Calculated properties

Crystal & Symmetry & System & Theory & Remark & Result \\
\hline
InGaZnO$_4$ (IGZO) & P2/m & interstitial Ga, Ga and Zn ordered in rows, charge +2, spin 1/2, about Cs symmetry, nucleus: Zn with 5 O at 1.93 to 2.14 Å, 4.81 Å from the atom with the most spin, mean of 2 alike & r2SCAN on HSE06 geometries & this charge is never the stable one; the isotropic part lacks core polarization & isotropic hyperfine coupling constant of ⁶⁷Zn 10.0 MHz; Zn-67 anisotropic HFCC A$_{dip}$ (A∥ = A$_{iso}$ + 2A_dip) 0.28 MHz \\
methyl-terminated amorphous SiO$_2$ with residual OH (2.8 Si-CH$_3$ and 1.4 OH per nm²), a model of SiOCH & - & inhibitor layer of methoxytrimethylsilane (bound by SiMe3(OMe) + H* → SiC3H9* + CH4O), 1.45 nm² supercell & rev-vdW-DF2//r2SCAN+rVV10 & r2SCAN+rVV10 missed its lab check on layers' densities and losses; another form might fill its gaps; one patch of a glass that a learned potential made; the slab may have a lower form; this layer may not form & saturation coverage, until sites run out or further molecules gain over 0.5 eV less than the first 0.7 molecules per nm² \\